DFT results

Formula; Functional; Bayesian error estimate for the OH adsorption energy (BEEF-vdW) [eV]; Bayesian error estimate σ for the adsorption energy of chlorine (BEEF-vdW) [eV]; BEEF-vdW ensemble uncertainty in the adsorption energy difference between Cl and OH [eV]
(110)-oriented β′-AuZn surface; the study of adsorption in BEEF-vdW (on RPBE's structures); 0.39; 0.28; 0.15